First-principles data

With HSE06 hybrid DFT, we obtain for a (110) film of Ba2AuSb (about 12 Å thick (on the ordered crystal's own axes), with Bi for the outermost Sb) an ionization energy of 3.11 eV.